Computed values

r2SCAN+rVV10 with the gap of HSE06, with independent particles gives NaBiSe2 [R-3m] an extinction coefficient k of the film at 193 nm of 1.62 and an index of refraction of the film at 193 nm of 0.81.